{"compound": "bare Si(100), with buckled dimers (p(2×2))", "system": "one impact of a neutral 50 eV Ar atom, incident along the normal, aimed at a point 0.1 Å from the highest Si atom, on a line that passes 0.10 Å from Si at the top and 1.82 Å from Si 1.4 Å below the top, slab at 0 K, depths below the host's highest atom, negative above it", "method": "r²SCAN molecular dynamics", "remark": "one trajectory, not a mean", "projectile dNN (t = 33.1 fs) [Å]": 2.68, "projectile dNN (t = 65.4 fs) [Å]": 2.89, "projectile dNN (t = 148.3 fs) [Å]": 3.14, "projectile dNN (t = 226.3 fs) [Å]": 3.07, "projectile dNN (t = 283.3 fs) [Å]": 3.34, "projectile dNN (t = 337.3 fs) [Å]": 4.03}
{"compound": "aqueous cleavage of the Si-N bond of SiF2-NH in the ring SiF2NH(SiH2NH)2 (a cluster model of silicon nitride) by water", "system": "competing associative path, not the lowest found, 3 extra explicit waters, pure water", "method": "ωB97M-V/C-PCM//B3LYP-D4", "remark": "this method missed its lab check; ωB97M-V's Si-N barriers are far below those from measured etch rates", "Gibbs free energy barrier at 25 °C (largest rise from the reactants or any preceding minimum) [kJ/mol]": 66.2}
{"compound": "unpassivated clean InN(112̄0) surface", "system": "reaction Zn (adatom) + In (top layer) → Zn (top layer) + In (adatom) (an adatom's exchange into the top layer), 1.40 nm² slab cell", "method": "r²SCAN+rVV10", "remark": "not checked against measurements", "activation barrier [eV]": 1.21, "reverse barrier [eV]": 1.64}
{"compound": "an extra Li atom in amorphous SiOCN with 11% H", "system": "charge 0, mean over cells", "method": "r2SCAN", "remark": "not checked against measurements; the glass is a bond-switching model; charge or spin leaves the guest in some cells", "activation barrier for moving 10 Å from the ground-state site [eV]": 1.33}
{"compound": "P42/nmc tetragonal Hf₀.₅Zr₀.₅O₂, Sc on 18.8% of cation sites, compensating O vacancies on 4.69% of O sites", "system": "zero pressure, one Hf₁₃Zr₁₃Sc₆O₆₁ SQS", "method": "r²SCAN+rVV10", "remark": "the tetragonal cell is distorted, and is tetragonal only on average; nearer to cubic than to tetragonal", "average Bader charge of Sc [e]": 2.13, "average Bader charge of Hf [e]": 2.73, "average Bader charge of Zr [e]": 2.69, "average Bader charge of O [e]": -1.36}
{"compound": "Hf₀.₅Zr₀.₅O₂:Er (Pca2₁, 18.8% cation-site substitution, 4.69% of O sites vacant for charge balance)", "system": "zero pressure, one Hf₁₃Zr₁₃Er₆O₆₁ SQS", "method": "PBEsol", "remark": "a more distorted form of the stress-free polar phase is lower", "mean strain-clamped static permittivity, electronic plus ionic": 26.6, "low-frequency dielectric constant along [100], the long axis, at constant strain": 22.1, "b-axis static k value at fixed strain": 25.5, "polar-axis (c) static dielectric constant, strain-clamped": 32.1}
{"compound": "polar orthorhombic (space group No. 29) ZrO₂ with Ge on 6.25% of cation sites, the dopants arranged to fill adjacent cation planes normal to c in turn", "system": "σ = 0, Zr₃₀Ge₂O₆₄ cell, uniform +P → tetragonal → −P switching", "method": "HSE06 on r²SCAN+rVV10 geometries", "remark": "not checked against measurements; the path passes a structure below both polar states", "polarisation switching barrier [meV per formula unit]": 4.4}
{"compound": "gaseous (cyclopentadienyl)trimethoxotitanium (TiCp(OMe)3)", "system": "C atom (bonded to H, 2 C and Ti; one of 5 alike), free molecule", "method": "PBEsol ΔSCF on r²SCAN+rVV10 geometries", "C 1s XPS binding energy on the vacuum scale with single-line experimental calibration [eV]": 290.30, "ΔBE(C 1s) vs. gas-phase CH₄ (reference C bonded to 4 H) [eV]": -0.54}
{"compound": "zirconium-substituted P21/c HfO₂ (25% of cation sites) with the dopants filling adjacent cation planes in turn, the planes stacked along the polar phase's b axis", "system": "Hf₂₄Zr₈O₆₄ supercell, cell shape and volume relaxed to zero stress", "method": "HSE06 on r²SCAN+rVV10 geometries", "remark": "not checked against measurements", "ΔE_HOMO relative to the polar Pca2_1 phase, aligned at the anions [eV]": 0.04, "ΔE_CBM vs polar Pca21 phase (anion alignment) [eV]": -0.24}
{"compound": "SiH₃SiH₂SiH₂* → SiH₃SiH₂* + SiH₂* on the Si-terminated TiSi(210) surface (b < c < a)", "method": "rev-vdW-DF2", "remark": "not checked against measurements; an adsorbate has partly split", "ΔEr (each adsorbed species calculated separately) [eV]": -0.18}
{"compound": "pre-reaction complex of the gas-phase ligand exchange PtCl₂(CO)₂ + AlI₃ → PtClI(CO)₂ + AlClI₂", "system": "total electron spin 0", "method": "ωB97X-D3(BJ)", "entropy minus the summed entropies of the isolated reactants, all at 1 bar and 298 K [J/(mol K)]": -171.9, "net charge of the first reactant fragment from Hirshfeld population analysis [e]": 0.31}
{"compound": "methylated amorphous SiO2 (a model of SiOCH), with 2.8 Si-CH3 and 1.4 OH per nm²", "system": "reaction Mo(MeCp)(CO)2(NO) → Mo(MeCp)(CO)(NO)* + CO (Mo(MeCp)(CO)2(NO) = dicarbonyl(methylcyclopentadienyl)(nitrosyl)molybdenum), 1.45 nm² cell", "method": "rev-vdW-DF2//r²SCAN+rVV10", "remark": "not checked against measurements; one patch of a glass that a learned potential made; the slab may have a lower form", "reaction energy including product desorption, relative to the separated reactants [eV]": 1.27}
{"compound": "an N dangling bond (backed by two Si) near the interface of Si3N4 on the polar faces of GaN", "system": "3.3 Å into the amorphous Si3N4 from interface 2, the N face, (000-1), of GaN against Si3N4, total charge 0, reaction: N• + H2 → N-H + H", "method": "RPBE", "remark": "one path at one site in one model; the released atom ends up bonded, not free; not checked against measurements", "initial-state energy relative to the isolated neutral dangling bond and gas-phase H₂ [eV]": 0.79, "reaction energy from isolated reactants to isolated products [eV]": 0.62}
{"compound": "EI fragmentation pathway BiBr + e⁻ → Bi⁺ + Br + 2e⁻ (gas phase)", "method": "B2GP-PLYP-D3(BJ)//ωB97X-D3(BJ)", "remark": "not checked against measurements; an atom's spin-orbit lowering may be too small", "thermodynamic threshold (T = 0 K) [eV]": 9.88}
{"compound": "amorphous In-Ga-Zn oxide (In:Ga:Zn = 10:1:1)", "system": "O atom (bonded to 3 In and 1 Ga; 3.83 Å from the defect) at interstitial H (charge -1; as H on metal; nearest metals In at 1.8 Å, In at 2.0 Å, Ga at 3.2 Å, In at 3.3 Å and Zn at 3.5 Å)", "method": "r2SCAN", "remark": "such values missed their lab check; a learned potential made the glass; usually not the lowest form at this charge", "electric quadrupole coupling constant C_Q of the O-17 nucleus [MHz]": 1.51, "EFG asymmetry parameter η": 0.87}
{"compound": "Ru(0001) surface with a 1/4 ML p(2×2) oxygen adlayer in hcp hollow sites", "system": "C atom (in C9H9O3Ru; bonded to 2 H, C and Ru; C-C 1.43 Å, C-Ru 2.23 Å) of the adsorbed product of the step Ru(dmbd)(CO)3 → C9H9O3Ru* + H* (Ru(dmbd)(CO)3 dissociates at a C-H bond of one of the diene's methyls; dmbd = 2,3-dimethylbutadiene), at a coverage of 0.99/nm²", "method": "RPBE ΔSCF on r²SCAN+rVV10 geometries", "remark": "its lab check passed, but had no case like this; the product may have lower forms", "binding energy Eb of the carbon 1s level with respect to the Fermi energy after calibration to one experimental line [eV]": 283.41}